Calculations on an I atom occupying a Te lattice site in ordered RbNa0.5Li0.5Te (No. 115) (1 in 8) with r²SCAN yield a lattice constant a of 5.129 angstrom, a unit-cell parameter c of 8.403 angstrom, a mean dopant-site bond length (CN = 4) of 3.386 angstrom and a volume change per atom of 4.530 %.

Calculations on cesium rubidium gold antimonide (CsRb2Au3Sb2) (No. 12) with N12 yield an atomic volume of 34.2 Å³/atom.